DFT results

SrGeO3 in P212121 was studied in DFT-r2SCAN, where its stiffness matrix element C11 equals 76.9 GPa, its stiffness matrix element C12 equals 52.1 GPa, its stiffness matrix element C13 equals 37.1 GPa, its stiffness matrix element C22 equals 112 GPa, its stiffness matrix element C23 equals 35.1 GPa and its stiffness matrix element C33 equals 101 GPa.
Within DFT-HSE06, AgTeF5 in C2/c is found to have a calculated smallest direct gap of 2.41 eV, a calculated band gap with SOC of 2.31 eV and a calculated min. direct gap (incl. SOC) of 2.31 eV.